First-principles data

## rhombohedral ZnInGaO$_4$ (zinc indium gallium oxide) (R3m, no. 160), B$_\text{In}$ center, q=+3, 1 unpaired electron, B off its site, ordered cell
HSE06 (partly with r2SCAN force constants) + T-matrix results
remark: not checked against measurements; the defect's scattering is probably a little low; a charged defect's resonance can depend on the cell's size; leaves out scattering by the defect's spin or reorientation; the real, disordered material conducts heat much less well
lowest resonant phonon-scattering frequency (sharp or broad, from the scattering phase shifts): 2.2 THz

## rhombohedral perovskite AlLaO$_3$, manganese diffusing interstitially, path: the lowest for long-range travel along one line, charge 0
DFT-HSE06 results
remark: rough, as the host's stress is far from linear; a rival form or path lies close; the supercell may bias an open shell's anisotropy; not checked against measurements
lowest principal value of the saddle's elastic dipole less the ground state's orientation average (positive if it expands the crystal): -7.2 eV
middle principal value of the saddle's elastic dipole less the ground state's orientation average (positive if it expands the crystal): -1.3 eV
highest principal value of the saddle's elastic dipole less the ground state's orientation average (positive if it expands the crystal): 23.4 eV

## beta-Si3N4 (P63/m), C on Si's site next to a vacancy of N, on the N site with 3 Si neighbours at a mean 1.73 Å, net spin 0 μB at charge +1 and 1 μB at charge 0
DD-r2SCAN results
remark: such values missed their lab check
relaxation energy (charge +1, from the geometry of charge 0): 1.27 eV
Huang Rhys factor (charge +1, from the geometry of charge 0): 14
effective phonon energy (charge +1, along the +1/0 configuration coordinate): 87 meV
relaxation energy (charge 0, from the geometry of charge +1): 0.94 eV
Huang Rhys factor (charge 0, from the geometry of charge +1): 11
effective phonon energy (charge 0, along the +1/0 configuration coordinate): 78 meV

## organosilicate glass (SiCOH) with one methyl group to three Si (modelled as Si30C10O55H30), reaction Si-O + CH3OH → Si-OCH3 + H-O of one molecule with one Si-O bond, mean over 3 typical bonds
r2SCAN+rVV10 results
remark: barely checked against measurements; the glass is a bond-switching model; probably about 0.2 eV too low, to judge by coupled cluster on molecules
transition-state energy (relative to the free gas and the empty glass): 1.44 eV
activation barrier (from the molecule's lowest state beside the bond): 1.76 eV